Computed values

Ga$_8$Ir$_3$Er$_3$ in Immm, no. 71 / r2SCAN / resistivity–mean free path product along the worst axis 34.7 ×10⁻¹⁶ Ω m²
RhCoAs in F$\bar{4}$3m, no. 216 / r2SCAN / CIELAB lightness L* 81 / CIELAB a* 2 / CIE 1976 b* coordinate 7 / CIELAB chroma C* 7
UKSi$_2$O$_7$ in P4/mbm, no. 127 / r2SCAN+U shifted to the HSE06 gap / refractive index at 589 nm (E ⊥ c) 1.69 / c-axis refractive index at 589 nm 1.76
RbAg(SO4)2 in C2/m / HSE06 / theoretical minimum direct band gap 1.71 eV / theoretical E$_{gap}$ with SO coupling 1.72 eV
La2Rh4SnAs3 in P-4m2 / r2SCAN / σ$_{abs}$/V for a small spherical nanoparticle in water at λ = 400–700 nm 18 μm²/μm³ / σ$_{abs}$/V for a small spherical nanoparticle in water at λ = 700–1350 nm 6.6 μm²/μm³
C$_{16}$H$_{16}$ClNO$_2$S$_2$ in Pc, no. 7 / r2SCAN+rVV10 / magnitude of e²qQ/h at the Cl site 69.6 MHz / highest Cl NQR frequency 34.9 MHz
rock-salt HoPo / r2SCAN+rVV10 / DOS at E$_F$ 0.64 per eV per atom
MnLiGeO$_4$ in Imma, no. 74 / r2SCAN+U / Ge–O nearest-neighbor distance 1.90 Å / Mn–O nearest-neighbor distance 1.94 Å / Li–O nearest-neighbor distance 1.98 Å
Ni$_3$Cr$_4$Zr$_2$C$_3$ in C2/c, no. 15 / r2SCAN / electron occupation of the 4d subshell per zirconium atom 3.0 / barycentre of the filled part of the Zr 4d band referenced to the Fermi energy -3.06 eV / electron occupation of the 3d subshell per chromium atom 5.1 / barycentre of the filled part of the Cr 3d band referenced to the Fermi energy -2.55 eV / electron occupation of the 3d subshell per nickel atom 8.8 / barycentre of the filled part of the Ni 3d band referenced to the Fermi energy -2.10 eV
MnV4O12 in C2 / r2SCAN+U / electron occupation of the 3d subshell per manganese atom 4.7 / occupied Mn 3d band center relative to the valence band maximum -4.12 eV / electron occupation of the 3d subshell per vanadium atom 2.9 / occupied V 3d band center relative to the valence band maximum -3.31 eV / electron occupation of the 2p subshell per oxygen atom 4.7 / occupied O 2p band center relative to the valence band maximum -2.41 eV
Sc$_2$YNa$_3$Te$_6$ in C2/m, no. 12 / r2SCAN shifted to the HSE06 gap + SOC / long-wavelength refractive index 2.69 / high-frequency dielectric constant ε$_∞$ 7.25 / index of refraction n for 589 nm light 3.28 / birefringence in the long-wavelength limit 0.239 / birefringence at a wavelength of 589 nm 0.655 / optical absorption edge at 1 μm⁻¹ (direct transitions only) 2.03 eV
Gd$_{10}$S$_{19}$ in P4$_2$/n, no. 86 / r2SCAN / shortest S–S distance 2.15 Å / Gd–S nearest-neighbor distance 2.80 Å
V$_2$CrS$_4$ in C2/m, no. 12 / r2SCAN / mean net atomic charge of Cr from Bader analysis 1.37 e / mean net atomic charge of V from Bader analysis 1.43 e / mean net atomic charge of S from Bader analysis -1.06 e
Ga$_5$Co$_2$Y$_4$ in P2/m, no. 10 / r2SCAN (remark: metallic, and in good metals electrons carry most of the heat) / K/μ 2.37 / longitudinal wave speed c$_L$ 4.36 km/s / shear sound velocity 2.27 km/s / average elastic wave velocity v$_m$ 2.54 km/s / Debye temperature 277 K / glass limit of κ$_{lat}$ 0.67 W/mK
UNF in P4/nmm / r2SCAN / mean atomic volume 14.7 Å³/atom
GaRh$_3$Y$_4$ in Pmm2, no. 25 / r2SCAN / mean Y Bader volume 16.3 Å^3 / mean Rh Bader volume 28.0 Å^3 / mean Ga Bader volume 25.0 Å^3
La$_4$As$_2$PTe in P2/m, no. 10 / r2SCAN+rVV10 / C$_{44}$ 58.3 GPa / C$_{55}$ 58.7 GPa / C$_{66}$ 42.7 GPa / C$_{15}$ -21.8 GPa / C$_{25}$ 21.2 GPa / C$_{35}$ -0.2 GPa
CrNi9In2 in P4/mmm / r2SCAN / interband contribution to ε$_2$ at 3 eV 11 / interband contribution to ε$_2$ at 5 eV 7.3
ScPbKCl$_6$ in P$\bar{3}$1c, no. 163 / r2SCAN+rVV10 shifted to the HSE06 gap / refractive index at 589 nm (E ⊥ c) 1.86 / c-axis refractive index at 589 nm 1.78
Ga$_7$RhLa$_2$ in P$\bar{4}$m2, no. 115 / r2SCAN / plasma energy ħω_p 3.25 eV / Fermi-surface rms average of v$_F$ 4.67 ×10⁵ m/s / ρ$_0$ × λ 23.4 ×10⁻¹⁶ Ω m² / lowest plasma frequency ω$_p$ 2.41 eV / plasma frequency along the direction where it is highest 3.60 eV / resistivity–mean free path product along the best axis 19.4 ×10⁻¹⁶ Ω m²
Ti3TaIr12 in P4/mmm / r2SCAN / electron occupation of the 3d subshell per titanium atom 2.8 / barycentre of the filled part of the Ti 3d band referenced to the Fermi energy -2.61 eV / electron occupation of the 5d subshell per tantalum atom 3.9 / barycentre of the filled part of the Ta 5d band referenced to the Fermi energy -3.75 eV / electron occupation of the 5d subshell per iridium atom 7.9 / barycentre of the filled part of the Ir 5d band referenced to the Fermi energy -3.37 eV
Ga$_8$RhY$_2$ in P4/mmm, no. 123 / r2SCAN / CIELAB lightness L* 83 / CIELAB a* 0.00 / CIE 1976 b* coordinate -1 / CIELAB chroma C* 1
Bi$_3$Ag in Imm2, no. 44 / r2SCAN+rVV10 / DOS at E$_F$ 0.43 per eV per atom
AlIn$_3$La$_2$ in Fmmm, no. 69 / r2SCAN / unscreened Drude plasma energy 3.78 eV / smallest principal value of unscreened ħω_p 3.39 eV / energy of the lowest-lying plasmon 12.48 eV / plasmonic quality factor −ε$_1$/ε$_2$ at 633 nm 0.26 / solar absorptance of an opaque sample 44 % / light transmittance τ$_v$ of a 10 nm layer 28 %
Pt$_3$Te$_2$ in R32, no. 155 / r2SCAN (remark: metallic, and in good metals electrons carry most of the heat) / Wiedemann–Franz estimate of κ$_e$ at T = 300 K 35 W/mK / K/μ 3.13 / longitudinal wave speed c$_L$ 3.58 km/s / shear sound velocity 1.69 km/s / average elastic wave velocity v$_m$ 1.91 km/s / Debye temperature 205 K / glass limit of κ$_{lat}$ 0.50 W/mK
AuPt$_4$Pd in P4/mmm, no. 123 / r2SCAN / reflectance (λ = 450 nm) 66 % / reflectance (λ = 550 nm) 72 % / reflectance (λ = 633 nm) 75 % / reflectance (λ = 650 nm) 76 %
CaLa4N4 in I4/m / r2SCAN / CIELAB lightness L* 55 / CIELAB a* -4 / CIE 1976 b* coordinate -10 / CIELAB chroma C* 11
PuLaSr$_2$O$_6$ in P2$_1$/c, no. 14 / r2SCAN+U / heat of formation -3.34 eV/atom
GaAg$_8$Mg$_2$ in C2/m, no. 12 / r2SCAN / Mg-site V$_{zz}$ 0.19 ×10²¹ V/m² / EFG asymmetry parameter η at the Mg site 0.10 / magnitude of e²qQ/h at the Mg site 0.911 MHz / highest Mg NQR frequency 0.273 MHz / Ga-site V$_{zz}$ 0.95 ×10²¹ V/m² / EFG asymmetry parameter η at the Ga site 0.62
Sn$_2$TlLiBr$_6$ in R3, no. 146, 119Sn nuclear gamma resonance (NGR) spectrum / r2SCAN+rVV10 / average Mössbauer isomer shift (IS) referenced to CaSnO$_3$ or SnO$_2$ 4.01 mm/s
ZnIr$_2$Co in R3m, no. 160 / r2SCAN / magnitude of e²qQ/h at the Zn site 17.3 MHz / highest Zn NQR frequency 5.19 MHz
PuRb$_2$Br$_6$ in P4/mnc, no. 128 / r2SCAN+rVV10 / heat of formation -1.84 eV/atom